{"formula": "Co₄Pd₃Ni₃", "sg": "P3m1", "case": "-1% uniaxial strain along [11-20]", "xc": "SevenNet-l3i5 (machine-learned potential)", "energy relative to the unstrained cell [meV/atom]": 0.791, "uniaxial stress, positive in tension [GPa]": -2.084}